First-principles data

Ru(CO)4 adsorbed on Ru/Si-terminated CsCl-type RuSi(110) precovered with 5.1 Cl per nm², 0.97 nm² cell
functional: rev-vdW-DF2
remark: the layer rearranges into a higher form than its reference, and a lower one may exist
smallest bond length between Ru of the adsorbate and Si of the surface: 2.55 Å
shortest bond from adsorbate Ru to surface Ru: 2.86 Å
smallest bond length between C of the adsorbate and Ru of the surface: 2.04 Å
largest Ru-C bond length inside the adsorbate: 2.16 Å
largest C-O bond length inside the adsorbate: 1.17 Å